DFT results

| formula | space group | system | theory | remark | result |
|---|---|---|---|---|---|
| H/Si(001)-(2×1) surface | - | neutral Bi atom on Si's site, 2.36 nm² supercell | HSE06-D3(BJ)//r2SCAN+rVV10 | its k-points omit Γ, so the gap may be too wide | calculated gap of the thin slab with its surface states (with Bi in the top atomic layer, without that site's H) 1.78 eV; highest occupied level of the slab (with Bi in the top atomic layer, without that site's H, relative to vacuum) -5.20 eV; lowest unoccupied level of the slab (with Bi in the top atomic layer, without that site's H, relative to vacuum) -3.42 eV |
| bare Cu(100) substrate | - | ordered monolayer of the phosphonic acid C11H25O3P (R-PO(OH)2 → RPO3H* + ½ H2, R = undecyl), grafting density 4.51 molecules/nm², 2 per simulation cell | rev-vdW-DF2 | this kind of calculation missed its lab check; such changes were mostly too negative | WF shift vs. uncoated substrate -0.86 eV |
| Si(100)(2×1) with two H atoms per dimer (one on each Si) | - | etch step (*Si)2(*SiH)SiH + HCl(g) → (*Si)2SiHCl + *SiH2 (HCl breaking the Si-Si dimer bond; biaxially strained by +2%), 1.23 nm² surface cell | RPBE//r2SCAN+rVV10 | r2SCAN+rVV10 missed its lab check on barriers | activation energy Ea with respect to the adsorbed reactant state 1.53 eV; transition-state energy minus the sum of the isolated reactant energies 1.60 eV; back-reaction barrier 2.09 eV; overall activation energy (maximum energy increase from any state to any subsequent state) 1.60 eV |
| HfO2 | P21/c | baddeleyite structure, a < b < c, β = 100°, (011)[100] shear, all other stress components relaxed | DFT-r2SCAN | - | Cauchy shear stress τ under 11.8% shear deformation 11.3 GPa |
| cyclo[CH2CH2CH2CH2CH2] adsorbed on Si-terminated CoSi2(111) | - | - | optB88-vdW//rev-vdW-DF2 | the same calculation in rev-vdW-DF2 missed its lab check | adsorption energy ΔE_ads (exothermic negative) -0.49 eV; ΔEf [CH4(g)/H2(g) reference] 2.98 eV |
| fluorinated rutile TiO2(110), with 5.2 terminal F and 5.2 bridging F per nm² | - | band of the skeletal bend at Ti bonded to two F and four O (mixed with the symmetric Ti-F stretch of F bonded to two Ti; motion of the slab's own bonds; 3 modes per cell), 1.1 nm² cell | r2SCAN+rVV10 | not checked against measurements; one of several forms of this termination; less sure, as it couples to atoms that were held | IR intensity per cell from the dynamic dipole normal to the surface 70 km/mol |
| surface reaction NHNH_ads → NHN_ads + H_ads on single-crystal Rh(111) | - | - | rev-vdW-DF2 | not checked against measurements | reaction energy with each species adsorbed separately -0.17 eV |
| glassy InGaZnO4 | - | O atom (neighbours Zn at 1.96 Å (which has 4 O), Zn at 2.03 Å (4 O), In at 2.19 Å (6 O), In at 2.23 Å (6 O); 2.58 Å from the defect) at an O vacancy (charge +2; the missing O was bonded to 1 Ga and 2 Zn; nearest metals Zn at 2.2 Å, Ga at 2.5 Å, Zn at 2.8 Å, Ga at 3.1 Å and Ga at 3.5 Å) | HSE06 on r2SCAN geometries | such values missed their lab check; a learned potential made the glass | ¹⁷O quadrupolar coupling constant C_Q 2.21 MHz; asymmetry ηQ of the quadrupole coupling tensor 0.84 |
| NH2/NH-terminated amorphous Si3N4 (4.3 NH2/nm², 4.3 NH/nm²) | - | reaction N-H* + AsH3 → N-AsH2* + H2, 1.16 nm² supercell | optB88-vdW//r2SCAN+rVV10 | not checked against measurements; its edge-sharing tetrahedra may be unusually reactive; one patch of a glass that a learned potential made; the slab has a lower form | energy change of reaction from isolated reactants to adsorbed products 0.13 eV; reaction energy including product desorption, relative to the separated reactants 0.26 eV; desorption energy of the gaseous by-product 0.13 eV |
| crystalline Si3Ge (P-4m2) with 2.5×10²⁰ cm⁻³ of B impurities at 0.694% Si-site occupancy | - | ordered alloy, periodic array of neutral dopants, site beside 4 Si, at the undoped r2SCAN lattice, site symmetry -42m, no spin-orbit coupling | TASK on r2SCAN geometries | not checked against measurements; another form is close in energy, and other methods may prefer it | Fermi energy measured down from the top of the valence band in the dopant-free host with as many holes and a uniform neutralizing background 0.164 eV |
| the gas-phase reaction Ca(NH2)2 → Ca(NH2) + NH2 | - | - | ωB97M-V//PBE0-D3(BJ) | not checked against measurements | bond dissociation enthalpy (BDE) at 298 K 329.1 kJ mol⁻¹; Gibbs free energy of reaction at 298 K and 1 bar 291 kJ mol⁻¹; Gibbs free energy of reaction at 500 K and 1 bar 263 kJ mol⁻¹; Gibbs free energy of reaction at 700 K and 1 bar 237 kJ mol⁻¹ |
| wurtzite Ga0.75Sc0.25N with B on 16.7% of the cation sites | - | stress-free, one quasi-random Ga28Sc12B8N48 cell | r2SCAN+rVV10 | not checked against measurements | longitudinal sound velocity v33^D 7.53 km/s |